Simulation summary

| compound | space group | system | method | remark | result |
|---|---|---|---|---|---|
| theta-Al2O3 | - | H-Mg pair (H_{i}–Mg_{Al}), charge 0, C1 symmetry, local vibrational mode: the highest of 2, mainly a stretch of O-H | RPBE at r²SCAN's lattice | rough, as the stretch pulls hard on its neighbours | harmonic vibrational frequency 3101 cm^-1 |
| Si(001)-(2×1) surface terminated with hydrogen except at the reaction site | - | band of the antisymmetric Ge-H stretch of GeH2 bonded to two Ge (one mode per cell) at the reacting site after the step Ge2H6(g) → Ge2H5* + H* (at the two atoms of one dimer (bare Ge and bare Ge)), 2.4 nm² cell | rev-vdW-DF2 | the product may have lower forms | harmonic frequency 2038 cm^-1 |
| bare iridium (111) substrate | - | band of the bend of CH bonded to two C and Pt (mixed with the C-C stretch of CH bonded to two C and Pt; the highest in wavenumber of 4 such; one mode per cell) at the reacting site after the step Pt(MeCp)Me3 → Pt(MeCp)Me2* + Me*, 1.0 nm² cell | DFT-PBEsol | such values missed their lab check in r2SCAN+rVV10; other bonds also changed, which the equation doesn't show; the product may have lower forms | harmonic frequency 1310 cm^-1 |
| β-Si3N4(0001) with 6.0 NH2 and 6.0 NH per nm² | - | band of the rock of CH3 bonded to O (4 modes per cell) at the reacting site after the step N-H* + SiPh(OMe)3 → N-SiPh(OMe)2* + MeOH, 1.5 nm² cell | rev-vdW-DF2 | such values missed their lab check in r2SCAN+rVV10; the product may have lower forms | intensity-weighted harmonic frequency ΣI_iω_i/ΣI_i 1162 cm^-1 |
| zinc-blende InP | F-43m | Si on P's site, charge -1, Td symmetry, local vibrational mode: the only one, 3-fold degenerate | PBEsol at r²SCAN's lattice | - | harmonic frequency calculated in the 64-atom host supercell with one k-point 355 cm^-1 |
| α-quartz SiO2(10-10), vicinal silanol density 7.6 nm⁻² | - | gain peak (mostly the O-H stretch of hydrogen-bonded OH bonded to Si) in the infrared difference spectrum (after less before, reacting groups only, field normal to the surface, 20 cm-1 line width) of the step O-H* + HfCl4 → O-HfCl3* + HCl, 1.3 nm² cell | r²SCAN+rVV10 | such values missed their lab check in r2SCAN+rVV10; the product may have lower forms | harmonic frequency 3477 cm^-1 |
| amorphous InGaZnO4 with 6.9 OH per nm² | - | band of the antisymmetric Si-O stretch of O bonded to Ga and Si (mixed with the Ga-O stretch of O bonded to Ga and Si; one mode per cell) at the reacting site after the step O-H* + O-SiH3* → (O)2SiH2* + H2 (earlier: SiH3(NiPr2) binds at O-H and loses NiPr2 as HNiPr2), 1.2 nm² cell | DFT-PBEsol | such values missed their lab check in r2SCAN+rVV10; one small patch, and a learned potential made the glass; the product may have lower forms | harmonic frequency 948 cm^-1 |
| TiN(111) with one monolayer of O continuing the lattice at the next N sites, every third O carrying H | - | band of the bend of OH bonded to three Ti (mixed with the symmetric Ti-O stretch of O bonded to three Ti; the higher in wavenumber of 2 such; 3 modes per cell), 0.9 nm² cell | rev-vdW-DF2 | such values missed their lab check in r2SCAN+rVV10; an idealized termination | intensity-weighted harmonic frequency ΣI_iω_i/ΣI_i 658 cm^-1 |